Simulation summary

Calculations on K2Pt [Fm-3m] with PBEsol yield a heat of formation of 0.15 eV/atom. Calculations on Ti2TaMoPt4Al8 [Fmm2] with AM05 (remark: doubtful: it includes the strain energy of another functional's geometry) yield a heat of formation of -0.46 eV/atom.